Ni in the core of the Σ13 (320)[001] STGB in FCC Cu, 1.45 solute atoms per nm²
functional: r²SCAN
remark: this method missed its lab check; the solute's site lies off the boundary plane
segregation energy from its most stable site in bulk Cu (negative if bound) (most stable site): 0.00 eV